| compound | symmetry | case | method | remark | formation energy [eV] |
|---|---|---|---|---|---|
| TaVSi (tantalum vanadium silicide) | P$\bar{6}$2m, No. 189 | neutral antisite vanadium on the Si sublattice (6-fold site), 27-site supercell, all Δμ = 0 relative to the elemental phases | MACE-MPA-0 (machine-learned potential) | - | 2.8 |
| TaNb$_{3}$W$_{2}$C$_{3}$ (tantalum niobium tungsten carbide) | P3m1, No. 156 | neutral antisite W on the Nb sublattice (WNb) (site 3 of 3), 36-site supercell, all Δμ = 0 relative to the elemental phases | SevenNet-l3i5 (machine-learned potential) | - | 0.6 |
| intermetallic CaRhAl$_{11}$ | P$\bar{1}$, No. 2 | neutral C at an interstitial site ($\mathrm{C_{i}}$), 26-site supercell, all Δμ = 0 relative to the elemental phases | r2SCAN meta-GGA | - | 0.2 |
| intermetallic Zr$_{3}$Fe$_{2}$Rh | P4/mmm, No. 123 | neutral vacant Rh site (VRh), 24-site supercell, all Δμ = 0 relative to the elemental phases | PET-OMat-S (machine-learned potential) | - | 2.3 |
| ordered Si$_{0.5}$Ge$_{0.5}$ | P$\bar{6}$m2, No. 187 | neutral vacant Ge site (VGe) (site 1 of 3), 36-atom cell, Ge-rich growth conditions | DFT (PBEsol) | doubtful | 3.1 |
| Ta$_{3}$Bi$_{2}$S$_{6}$ (tantalum bismuth sulfide) | P6$_{3}$/mcm, No. 193 | neutral O at an interstitial site ($\mathrm{O_{i}}$), 44-site supercell, all Δμ = 0 relative to the elemental phases | DFT (PBEsol) | doubtful | -1.3 |
| Ir$_{3}$NiSi$_{2}$ (iridium nickel silicide) | P$\bar{4}$m2, No. 115 | neutral vacant Ni site (VNi), 24-site supercell, all Δμ = 0 relative to the elemental phases | HSE06 hybrid DFT | doubtful: it includes the strain energy of another functional's geometry | 1.9 |
| Hf3FeCo2 | P-3m1 | neutral Co-on-Hf antisite (next to 4 Co and 4 Fe), 36-atom cell, from the pure elements | r2SCAN meta-GGA | - | 1.6 |
| Ca$_{4}$Sb$_{2}$S | I$\bar{4}$2d, No. 122 | neutral H at an interstitial site ($\mathrm{H_{i}}$), 28-site supercell, all Δμ = 0 relative to the elemental phases | r2SCAN+D3(BJ)-ATM | - | 0.5 |
| KNaSn$_{2}$Cl$_{6}$ (potassium sodium tin chloride) | R3, No. 146 | neutral antisite Na on the Sn sublattice (NaSn) (6-fold site), 30-site supercell, all Δμ = 0 relative to the elemental phases | SevenNet-0 (machine-learned potential) | - | -1.4 |
| ordered Sn$_{0.6}$Ge$_{0.4}$Se$_{2}$ | P$\bar{1}$, No. 2 | neutral interstitial Sn ($\mathrm{Sn_{i}}$), 30-site supercell, all Δμ = 0 relative to the elemental phases | HSE06+D3(BJ) | doubtful: it includes the strain energy of another functional's geometry | -0.5 |
| NaLa2FeO6 | R-3 | neutral La vacancy, 30-atom cell, from the pure elements | DFT (PBEsol) | - | 12.4 |
| NbSn$_{3}$S$_{8}$ (niobium tin sulfide) | - | neutral vacant Sn site (VSn) (site 2 of 2) in a sheet, 36-site supercell, all Δμ = 0 relative to the elemental phases | DFT (PBEsol) | - | 4.5 |
| CrTi$_{2}$ZrN$_{4}$ (chromium titanium zirconium nitride) | I4/mmm, No. 139 | neutral vacant Cr site (VCr), 32-site supercell, all Δμ = 0 relative to the elemental phases | DFT (PBEsol) | - | 0.6 |
| B2 YIn | Pm$\bar{3}$m, No. 221 | neutral antisite Y on the In sublattice (YIn), 32-atom cell, Y-rich growth conditions | MACE-MPA-0 (machine-learned potential) | - | 0.2 |
| Mg6Ga5N | R-3c | neutral Ga-on-Mg antisite, 24-atom cell, from the pure elements | r2SCAN meta-GGA | - | 1.1 |